Pd1 Rh2 (P-3m1, trigonal) / DFT-PBEsol / atomic volume: 13.8 A^3/atom
Nb1 Ru5 (P-62m, hexagonal) / hybrid DFT (HSE06) / K_0: 316 GPa